Simulation summary

We ran r2SCAN meta-GGA on the interstitial H-H pair in Ru (#194) (96-atom host supercell, solutes separated by 4.25 Å, no host atom adjacent to both, 6 ruthenium atoms around each hydrogen) and found that its relaxation volume difference ΔΩ_rel (pair minus sum of isolated defects) is -0.1 Å3, its maximum host-atom displacement is 0.04 Å, its QTAIM atomic charge q(H) is -0.20 e and its minimum H-Ru distance is 1.93 Å.
When an N atom (bonded to 2 C and Ta, and to Zn of the surface) of intact adsorbed Ta(NMe2)5 on bare amorphous InGaZnO4 substrate (adsorbed at a surface density of 0.86 × 10¹⁴ per cm²) is calculated with PBEsol ΔSCF on r2SCAN+rVV10 geometries (remark: not checked against measurements; one small patch, and a learned potential made the glass; partly dissociated, with a bond stretched by over 18%; at best metastable, as a reacted form is lower; a bond of the surface opens), the core-level N 1s binding-energy shift (relative to N bonded to 2 C and Ta in gaseous Ta(NMe2)5, 1.44, 1.45 and 2.03 Å from its heavy neighbours) is 0.90 eV.